r²SCAN+rVV10 predicts that ScInP2 [P3m1] has an energy of formation of -0.79 eV per atom.
As measured, SiS2 (Ibam) has a formation enthalpy of -250.6 kJ/mol, or -0.8658 eV/atom (298 K). r²SCAN+D4 predicts that orthorhombic SiS2 has an energy of formation of -0.75 eV per atom.
HSE gives ScInS2 [P63/mmc] an energy of formation of -1.46 eV per atom.
r²SCAN predicts that Ru5Os3PdPt [R3m, No. 160] has an energy of formation of 0.00 eV per atom.